1. C10H8F3NO in P-1, No. 2: r²SCAN+rVV10 shifted to the HSE06 gap refractive index n (λ → ∞) 1.72, high-frequency dielectric constant ε∞ 2.96, RI at 589 nm 1.77, optical birefringence (λ → ∞) 0.366, double refraction for 589 nm light 0.432, Abbe number (νd) 20
2. HgRuF6 in P-1: r²SCAN shifted to the HSE06 gap refractive index n (λ → ∞) 1.82, high-frequency dielectric constant ε∞ 3.32, RI at 589 nm 2.23, optical birefringence (λ → ∞) 0.152, double refraction for 589 nm light 0.774, photon energy at which the direct absorption coefficient reaches 1 μm⁻¹ 2.10 eV
3. Ag2RhF5 in Cmcm, No. 63: r²SCAN shifted to the HSE06 gap refractive index n (λ → ∞) 1.77, high-frequency dielectric constant ε∞ 3.13, RI at 589 nm 1.84, optical birefringence (λ → ∞) 0.042, double refraction for 589 nm light 0.118, photon energy at which the direct absorption coefficient reaches 1 μm⁻¹ 2.82 eV
4. brannerite-type magnesium metavanadate: r²SCAN shifted to the HSE06 gap refractive index n (λ → ∞) 2.21, high-frequency dielectric constant ε∞ 4.89, RI at 589 nm 2.30, optical birefringence (λ → ∞) 0.244, double refraction for 589 nm light 0.278, Abbe number (νd) 18
5. CsPbBrCl2 in P4/mbm, No. 127: r²SCAN shifted to the HSE06 gap + spin-orbit coupling refractive index n (λ → ∞) 2.03, high-frequency dielectric constant ε∞ 4.13, RI at 589 nm 2.20, optical birefringence (λ → ∞) 0.209, double refraction for 589 nm light 0.353, photon energy at which the direct absorption coefficient reaches 1 μm⁻¹ 1.79 eV
6. Tl2(OH)Cl in P21/m, No. 11: r²SCAN+rVV10 shifted to the HSE06 gap refractive index n (λ → ∞) 2.28, high-frequency dielectric constant ε∞ 5.19, RI at 589 nm 2.43, optical birefringence (λ → ∞) 0.093, double refraction for 589 nm light 0.142, Abbe number (νd) 10
7. C12H10AgN5O3 in P-1: r²SCAN+rVV10 shifted to the HSE06 gap refractive index n (λ → ∞) 1.82, high-frequency dielectric constant ε∞ 3.32, RI at 589 nm 1.87, optical birefringence (λ → ∞) 0.288, double refraction for 589 nm light 0.322, Abbe number (νd) 22
8. H3PO3 in Pna21, No. 33: r²SCAN+rVV10 shifted to the HSE06 gap refractive index n (λ → ∞) 1.53, high-frequency dielectric constant ε∞ 2.35, RI at 589 nm 1.54, optical birefringence (λ → ∞) 0.026, double refraction for 589 nm light 0.027, Abbe number (νd) 78
9. Cr3TeI6Cl in P3m1, No. 156: r²SCAN+U+rVV10 shifted to the HSE06 gap refractive index n (λ → ∞) 2.65, high-frequency dielectric constant ε∞ 7.01, RI at 589 nm 3.51, optical birefringence (λ → ∞) 0.148, double refraction for 589 nm light 0.331, photon energy at which the direct absorption coefficient reaches 1 μm⁻¹ 1.84 eV
10. Y2MnO2Se2 in Cmc21, No. 36: r²SCAN shifted to the HSE06 gap refractive index n (λ → ∞) 2.43, high-frequency dielectric constant ε∞ 5.92, RI at 589 nm 2.59, optical birefringence (λ → ∞) 0.127, double refraction for 589 nm light 0.198, photon energy at which the direct absorption coefficient reaches 1 μm⁻¹ 2.74 eV
11. C6H5CuOS in P212121, No. 19: r²SCAN+rVV10 shifted to the HSE06 gap refractive index n (λ → ∞) 2.00, high-frequency dielectric constant ε∞ 4.02, RI at 589 nm 2.09, optical birefringence (λ → ∞) 0.213, double refraction for 589 nm light 0.241, photon energy at which the direct absorption coefficient reaches 1 μm⁻¹ 2.98 eV
12. PbPaBr6 in R-3, No. 148: r²SCAN+rVV10 shifted to the HSE06 gap refractive index n (λ → ∞) 1.94, high-frequency dielectric constant ε∞ 3.78, RI at 589 nm 1.99, optical birefringence (λ → ∞) 0.005, double refraction for 589 nm light 0.003, Abbe number (νd) 28
13. Sr4SnO6 in R-3c, No. 167: r²SCAN shifted to the HSE06 gap refractive index n (λ → ∞) 1.86, high-frequency dielectric constant ε∞ 3.47, RI at 589 nm 1.89, optical birefringence (λ → ∞) 0.022, double refraction for 589 nm light 0.023, Abbe number (νd) 39
14. C7H6AuCl3N2 in Cc, No. 9: r²SCAN+rVV10 shifted to the HSE06 gap refractive index n (λ → ∞) 1.97, high-frequency dielectric constant ε∞ 3.87, RI at 589 nm 2.11, optical birefringence (λ → ∞) 0.271, double refraction for 589 nm light 0.368, Abbe number (νd) 5.9
15. Ba2GeBi2 in P21/c, No. 14: r²SCAN shifted to the HSE06 gap + spin-orbit coupling refractive index n (λ → ∞) 3.90, high-frequency dielectric constant ε∞ 15.2, RI at 589 nm 3.36, optical birefringence (λ → ∞) 0.579, double refraction for 589 nm light 0.237, photon energy at which the direct absorption coefficient reaches 1 μm⁻¹ 0.71 eV
16. HgGe2I4 in R-3m: r²SCAN+rVV10 shifted to the HSE06 gap refractive index n (λ → ∞) 2.80, high-frequency dielectric constant ε∞ 7.85, RI at 589 nm 3.17, optical birefringence (λ → ∞) 0.053, double refraction for 589 nm light 0.102, photon energy at which the direct absorption coefficient reaches 1 μm⁻¹ 2.62 eV